First-principles data

At the r2SCAN level, orthorhombic Mg<sub>6</sub>IrIn<sub>2</sub> (space group Immm, No. 71) shows a zz component of the In electric-field-gradient tensor in its principal axis system of -8.05 ×10²¹ V/m², an EFG asymmetry parameter η at the In site of 0.67, an absolute value of the nuclear quadrupole coupling constant of indium of 150 MHz and a highest In NQR frequency of 24.1 MHz. According to r2SCAN, PbFCl-type EuOCl has a zz component of the O electric-field-gradient tensor in its principal axis system of -2.06 ×10²¹ V/m², an EFG asymmetry parameter η at the O site of 0.00, an absolute value of the nuclear quadrupole coupling constant of oxygen of 1.28 MHz, a highest O NQR frequency of 0.383 MHz, a zz component of the Cl electric-field-gradient tensor in its principal axis system of -1.37 ×10²¹ V/m² and an EFG asymmetry parameter η at the Cl site of 0.00. At the r2SCAN level, YHfTiIr2 (space group I-4m2) shows a zz component of the Y electric-field-gradient tensor in its principal axis system of 4.46 ×10²¹ V/m², an EFG asymmetry parameter η at the Y site of 0.00, a zz component of the Hf electric-field-gradient tensor in its principal axis system of 16.4 ×10²¹ V/m², an EFG asymmetry parameter η at the Hf site of 0.00, an absolute value of the nuclear quadrupole coupling constant of hafnium of 1335 MHz and a highest Hf NQR frequency of 286 MHz. At the r2SCAN+rVV10 level, monoclinic (H<sub>3</sub>O)UO<sub>2</sub>(HSeO<sub>3</sub>)(SeO<sub>4</sub>) (space group P2<sub>1</sub>/c, No. 14) shows a zz component of the U electric-field-gradient tensor in its principal axis system of 99.1 ×10²¹ V/m² and an EFG asymmetry parameter η at the U site of 0.24.